compound	space group	system	theory	remark	result
beta-acetonitrile (C2H3N)	Cmc21	at 3 GPa	G0W0+BSE	-	ground-state direct-exciton binding energy 2.939 eV; E_opt (first bright exciton) 7.016 eV; 589 nm refractive index with excitonic contributions included 1.643
MgTiHgGa	Pmmm	-	vdW-DF-C09	-	N(E) within ~0.2 eV of E_F 0.455 states/eV per atom; average Fermi velocity 4.362 10⁵ m/s; G_VRH 54.43 GPa; Hill-averaged Young's modulus 137.8 GPa; ν (Hill average) 0.265; polycrystalline longitudinal sound velocity 4.559 km s⁻¹
BaPbTa2Se6	P4/mmm	-	r²SCAN+rVV10	doubtful	N(E) within ~0.2 eV of E_F 0.371 states/eV per atom
C6H8N2O2	P2_1/c	at 6 GPa	rVV10	-	minimum optical phonon frequency ω_min at the Γ point (imaginary modes negative) 78.34 cm⁻¹